According to r2SCAN+rVV10, I4/mcm W5Si3(110) on a F-43m AlAs(110) substrate has a shortest distance across the interface of 2.40 Å and an interface dipole potential of 0.0570 eV.
At the r2SCAN+rVV10 level, Fm-3m Pt(110) on Ia-3 Y2O3(110) shows a shortest distance across the interface of 2.03 Å and an interface dipole potential of 2.94 eV.
According to r2SCAN+rVV10, Fd-3m HfW2(110) on a Fm-3m Cs2ZrCl6(110) substrate has a shortest distance across the interface of 2.48 Å and an interface dipole potential of 0.789 eV.
At the r2SCAN+rVV10 level, I4/m Ti5Te4(100) on a F-43m ScNiSb(110) substrate shows a shortest distance across the interface of 2.50 Å and an interface dipole potential of -0.142 eV.
According to r2SCAN+rVV10, Cmcm YSi(001) on a Fm-3m K2Pt(110) substrate has a shortest distance across the interface of 2.40 Å and an interface dipole potential of 1.05 eV.
At the r2SCAN+rVV10 level, Pnma CaSnO3(100) on a P-43m Cu3TaS4(110) substrate shows a shortest distance across the interface of 1.97 Å.
At the r2SCAN+rVV10 level, P63/mmc NiSb(10-11) on R3m RbIO3(11-20) shows a shortest distance across the interface of 1.90 Å and an interface dipole potential of 0.927 eV.
According to r2SCAN+rVV10, I41/amd MoB(001) on a Pmc21 AlGaN2(010) [wurtzite (10-10)] substrate has a shortest distance across the interface of 1.51 Å and an interface dipole potential of 0.151 eV.
According to r2SCAN+rVV10, P-6m2 MoP(0001) on a Fd-3m CoAl2O4(111) substrate has a shortest distance across the interface of 2.02 Å and an interface dipole potential of -1.11 eV.
At the r2SCAN+rVV10 level, Fm-3m Pt(110) on Fd-3m CoAl2O4(110), fit 2 shows a shortest distance across the interface of 2.06 Å and an interface dipole potential of 0.0793 eV.
According to r2SCAN+rVV10, I4/mmm In(001) on a P-1 HfZrO4(001) [baddeleyite (001)] substrate has a shortest distance across the interface of 2.32 Å and an interface dipole potential of -0.209 eV.
According to r2SCAN+rVV10, Fm-3m Ag(111) on P3121 GaPO4(0001) has a shortest distance across the interface of 2.32 Å and an interface dipole potential of -2.26 eV.
At the r2SCAN+rVV10 level, Pm-3m SrHg(110) on R3m GeTe(11-20) shows a shortest distance across the interface of 2.70 Å and an interface dipole potential of -1.53 eV.
According to r2SCAN+rVV10, Pm-3m HfIr3(110) on R-3m CuAlO2(01-12) has a shortest distance across the interface of 2.16 Å and an interface dipole potential of 0.811 eV.
At the r2SCAN+rVV10 level, Fm-3m Pt(110) on a P-43m Cu3VSe4(110) substrate, coincidence cell 2 shows a shortest distance across the interface of 2.44 Å and an interface dipole potential of -0.370 eV.
According to r2SCAN+rVV10, I4/m Nb5Se4(110) on a Fm-3m CaF2(111) substrate, coincidence cell 2 has a shortest distance across the interface of 2.15 Å and an interface dipole potential of 1.02 eV.
At the r2SCAN+rVV10 level, Im-3m Na(100) on a Fm-3m KH(100) substrate shows a shortest distance across the interface of 2.44 Å and an interface dipole potential of 1.71 eV.
According to r2SCAN+rVV10, I4/mmm Pt2Si(101) on a R-3 ZnPtF6(01-12) substrate has a shortest distance across the interface of 1.63 Å and an interface dipole potential of -1.96 eV.
According to r2SCAN+rVV10, Fm-3m TiN(100) on a F-43m ScPtSb(100) substrate has a shortest distance across the interface of 2.05 Å and an interface dipole potential of -1.21 eV.
At the r2SCAN+rVV10 level, I4/mmm Sr2ZnN2(001) on a Fd-3m Si(100) substrate, coincidence cell 2 shows a shortest distance across the interface of 1.70 Å and an interface dipole potential of -3.03 eV.
According to r2SCAN+rVV10, P63/mmc Ti(0001) on a Fd-3m C(111) substrate has a shortest distance across the interface of 2.07 Å.
According to r2SCAN+rVV10, P63/mmc Ti(10-11) on a Pnma SrRuO3(010) substrate has a shortest distance across the interface of 1.82 Å.
At the r2SCAN+rVV10 level, Fm-3m Ir(110) on a F-43m BAs(110) substrate shows a shortest distance across the interface of 2.03 Å and an interface dipole potential of 0.00484 eV.
At the r2SCAN+rVV10 level, Fm-3m Cu(100) on a C2221 Y3TaO7(010) substrate shows a shortest distance across the interface of 1.93 Å and an interface dipole potential of 0.511 eV.